Calculated properties

Task: estimate the r2SCAN result for an In atom (with a share of the trapped electrons; neighbours O at 2.17, 2.20 and 2.31 Å; nearest metal In at 3.01 Å; 1.66 Å from the defect) at an O vacancy (charge 0; the missing O was bonded to 3 In; nearest metals In at 1.7 Å, In at 2.1 Å, In at 2.4 Å, Ga at 2.9 Å and Ga at 3.5 Å) in amorphous InGaZnO4 cooled from the melt at 3 K/ps (remark: such values missed their lab check, which had only other elements; a learned potential made the glass).
Answer: quadrupole coupling C_Q of ¹¹⁵In -410 MHz and field-gradient asymmetry η 0.38

Task: estimate the rev-vdW-DF2//r2SCAN+rVV10 result for the etch step (*O)2TiF2 + HF(g) → (*O)TiF3 + *OH (HF breaking the Ti-O back bond; once the site has reacted with 1 HF; Ti in place of the reacting Si atom; the site also has a dative bond to *OH) on single-silanol-terminated (101) surface of α-cristobalite SiO2 with a hydroxyl density of 4.9 nm⁻² (1.63 nm² slab model) (remark: not checked against measurements; other bonds change too).
Answer: reaction energy (from the separated reactants to the product, at the best site found) -0.48 eV